Compound	Symmetry	Functional	Formation energy from the elements [eV/atom]	expt.
TiSiSe4	P2	GGA-PBE	-0.47	-
Cu9InSnSb	P4mm	MACE-MPA-0 (machine-learned potential)	0.05	-
Fe6GaSn	P-6m2	GGA-PBE	-0.02	-
W2MoO9	Cmmm	PW91	-2.11	-
Pb2ZrSnO6	P4/mmm	LDA	-2.11	-
rhombohedral Ba2BiTaO6	-	r²SCAN	-2.81	-
Pb2HfSnO6	P4/mmm	GGA-PBEsol	-1.99	-
cubic K2SnBr6	Fm-3m	PET-OMat-S+D3(BJ) (machine-learned potential)	-1.48	K2SnBr6 (phase not stated): formation enthalpy -1218 kJ/mol, or -1.4026 eV/atom (298 K)
FeAlO3	R32	r²SCAN	-2.45	-
YPdTlO4	I4mm	GGA-PBE	-1.47	-
Zn4Ga7Al	Amm2	PET-OMat-S (machine-learned potential)	0.03	-
Cs2Cd2Br3Cl3	R-3m	SevenNet-0 (machine-learned potential)	-1.46	-